DFT results

Compound & Space group & Theory & Result \\
\hline
trigonal Tl3NiMn2Cl9 & P-3m1, No. 164 & r2SCAN+U & closest Ni–Cl contact distance 2.42 Å; closest Mn–Cl contact distance 2.50 Å; closest Tl–Cl contact distance 3.48 Å \\
monoclinic Sr5PbTe6 & C2/m, No. 12 & r2SCAN+rVV10 & electric field gradient V_zz at Pb -0.10 ×10²¹ V/m²; Pb quadrupolar asymmetry parameter η_Q 0.99 \\
orthorhombic MgZrIn2 & Cmmm, No. 65 & DFT (r2SCAN) & reflectance at 450 nm 59 %; reflectance at 550 nm 56 %; reflectance at 633 nm 53 %; reflectance at 650 nm 53 % \\
trigonal BiB2O4(OH) & P31, No. 144 & DFT (r2SCAN) & magnitude of C_Q(H) 0.252 MHz; highest pure quadrupole resonance frequency of hydrogen 0.195 MHz \\